- interstitial C near the interface of SiO<sub>2</sub> with the ±c faces of 4H-SiC, 2.2 Å inside the a-SiO<sub>2</sub> layer, measured from interface 2 with the C-face (000-1) of 4H-SiC, charge +2: bonded to 2 O + 1 Si, charge -2: bonded to 1 O + 2 Si: r2SCAN (remark: one site in one model; includes a wider rearrangement of the stack; the same calculation in HSE06 missed its lab check) ε(+2/0) − E<sub>VBM</sub>, 4H-SiC 0.26 eV, ε(0/-1) − E<sub>VBM</sub>, 4H-SiC 2.56 eV